Formula  Case  Method  Remark  Median lowest-site insertion energy E_ins (5 cells, free-gas reference, negative = bound) [eV]
amorphous SiO2  one CO2 molecule  r²SCAN on r²SCAN+rVV10 geometries  not checked against measurements; a learned potential made the glass  -0.17